Calculated properties

Zr6PtPd(100) surface (I4/mmm), film 11.7 angstroms in thickness by r2SCAN => average nearest-neighbour interatomic distance 2.851 angstrom, height difference between the highest and lowest nuclei in the film 9.411 angstrom, min. internuclear distance 2.701 angstrom